Within r²SCAN+rVV10+SOC, MgCd2Hg3Te6 (P3m1) is found to have an enthalpy of formation of -0.42 eV/atom.
Within PET-OMat-S (machine-learned potential), MgCoB (P4/nmm) is found to have an enthalpy of formation of -0.20 eV/atom.